Calculated properties

second transition state in the aqueous cleavage of the Si-H bond of SiH2(GeH3)-H (a cluster model of SiGe) by water (helped by NH3), 3 further explicit waters, etchant at 1 mol/L, associative path; at this point: Si-H breaks and H transfer by ωB97M-V/SMD//B3LYP-D4 → Wiberg bond index of the Si–H bond to the leaving group 0.30, intrinsic atomic orbital partial charge on the central silicon atom 0.77 e, IAO-derived partial atomic charge on the H being displaced -0.28 e
[WF₂(OH)₃(H₂O)]⁻(aq), octahedral, spin multiplicity 3 by B3LYP-D4/C-PCM with 12 explicit outer waters → average W–F bond length 2.058 Å, mean bond length ⟨W–OH⟩ 1.986 Å, average W–OH₂ bond length 2.247 Å, number of H-bonds donated by the solute to the outer waters 4, no. of H-bonds accepted from outer H₂O 7
hexagonal lanthanum oxide, complex formed by the oxygen self-interstitial and an interstitial hydrogen atom, charge -1, at a 6-fold site of O, C2h symmetry by RPBE at r²SCAN's lattice (remark: the structure may be metastable in r2SCAN) → mean H–O distance over 2 neighbors of the defect H atom in a 70-site cell with one k-point 1.167 Å, H···O separation between the defect's hydrogen atom and the nearest acceptor it points towards in the 70-site cell with a single k-point 1.168 Å, length of the shortest O–H bond at the defect center in a supercell of 70 lattice sites with single-k-point sampling 1.166 Å
monoclinic ZrO₂ (001) surface without adsorbates, etch step *Zr + *OH + HBr(g) → *Zr-Br + H2O(g) (HBr turning OH into H2O; once the site has reacted with 1 HBr), 1.07 nm² slab model by HSE06-D3(BJ)//r²SCAN+rVV10 (remark: not checked against measurements; the surface is metastable, as it has a lower form) → energy of adsorption before reaction (negative = favourable) -0.55 eV
o-hafnium oxide in Pca2₁, complex formed by substitutional fluorine on the oxygen site and substitutional fluorine on the oxygen site, charge +1, spin 1/2, on the O site with 3 Hf at a mean 2.10 Å and the O site with 3 Hf at a mean 2.10 Å, about C1 symmetry, nucleus: Hf with 7 O at 2.07 to 2.25 Å, 3.18 Å from the atom with the most spin by DD-PBE0 on HSE06 geometries (remark: hardly checked against measurements for such a metal; this charge is never the stable one; the electron may be partly the host's own; the orbital term is left out, and may be large; the isotropic part lacks core polarization) → A_iso(¹⁷⁷Hf) -7.24 MHz, ¹⁷⁷Hf dipolar HFC A_dip (A∥ = A_iso + 2A_dip) 8.14 MHz
Cu (copper) in Fm3̄m, pair of substitutional Zn and F atoms on the Cu sublattice, 2.35 Å pair in a 108-site cell, parent sites 2.53 Å apart, 3 host atoms common to both first shells by r²SCAN → excess relaxation volume of the pair over the two separated defects combined 0.0 Å^3, maximum host-atom displacement 0.09 Å, Bader charge on Zn 0.38 e, shortest Zn-Cu interatomic distance 2.53 Å, off-centre shift of zinc relative to its lattice site 0.01 Å, Bader charge on F -0.76 e
atomic O on Al-terminated RuAl(100) with 13.0 O per nm² preadsorbed, lateral cell area: 1.07 nm² by r²SCAN+rVV10//rev-vdW-DF2 (remark: the same calculation in rev-vdW-DF2 missed its lab check on clean surfaces; the surface itself rearranges; the layer rearranges into a lower form than its reference; may include a further rebuilding of the surface) → formation energy relative to H₂O(g) and H₂(g) -1.19 eV, change in E_ads with respect to the pristine surface (positive = less strongly bound) -0.24 eV
the aqueous cleavage of the Si-N bond of Si(NH2)2(OH)-NHSiH3 (a cluster model of silicon nitride) by HF, 2 further explicit waters, etchant at 1 mol/L, associative path by DLPNO-CCSD(T)/CBS//B3LYP-D4 plus ωB97M-V/SMD solvation (remark: this method missed its lab check) → relative Gibbs energy of the pre-reactive complex (25 °C, separated reactants as zero) 4.4 kJ/mol, Gibbs free energy of the first transition state (Si-O bond formation) relative to the separated reactants at 25 °C 24.2 kJ/mol, Gibbs free energy at 25 °C of adduct intermediate Int1 referenced to the infinitely separated reactants 5.1 kJ/mol, free energy of intermediate 2 (an adduct) with respect to the isolated reactants at 25 °C -4.6 kJ/mol, G(INT3, adduct) − G(separated reactants) at 25 °C -28.9 kJ/mol, G(TS4) − G(separated reactants) for Si–F bond formation at 25 °C 11.8 kJ/mol
CH2OH adsorbed on Ir(211) precovered with 1.6 acac per nm², 1.82 nm² cell, acac: acetylacetonate by optB88-vdW//rev-vdW-DF2 (remark: the same calculation in rev-vdW-DF2 missed its lab check on clean surfaces; an adsorbed state may be short-lived; the layer has a lower arrangement that the search missed; the search may have missed a lower arrangement of the layer; the clean surface's cell may differ in width) → change in E_ads with respect to the pristine surface (positive = less strongly bound) 0.03 eV
the third transition state in the aqueous cleavage of the Mo-O bond of MoO2(OH)-OMoO2OH (a cluster model of MoO3) by HF2⁻, 6 further explicit waters, etchant at 1 mol/L, a path on which the metal first binds the new group; at this point: Mo-O breaks by ωB97M-V/SMD//B3LYP-D4 → intrinsic atomic orbital partial charge on the central molybdenum atom 2.00 e, IAO-derived partial atomic charge on the O being displaced -0.74 e
SiC (silicon carbide) in F4̄3m, under [100] uniaxial compressive stress by r²SCAN → transverse strain perpendicular to the loading direction and to [010] at 24% compressive strain 8.4 %, transverse strain perpendicular to the loading direction and to [010] at 26% compressive strain 9.4 %, transverse strain perpendicular to the loading direction and to [010] at 28% compressive strain 10.3 %, transverse strain perpendicular to the loading direction and to [010] at 30% compressive strain 11.2 %
corundum (alumina), complex formed by an interstitial copper atom and substitutional nitrogen on the oxygen site, charge -1, spin 1/2, about C1 symmetry, nucleus: O with 4 Al at 1.81 to 2.08 Å and 1 Cu at 2.29 Å, 2.08 Å from the atom with the most spin by HSE06 (remark: this charge is never the stable one) → isotropic ¹⁷O hyperfine constant A_iso -149 MHz, electron–nuclear dipolar coupling constant T for ¹⁷O (A∥ = A_iso + 2T) -13.4 MHz, ¹⁷O quadrupolar coupling constant CQ 2.47 MHz, ηQ 0.62, integrated spin magnetization in the atom's Voronoi volume 0.094 electrons, s-projected spin magnetization within the atom's PAW sphere 0.016 electrons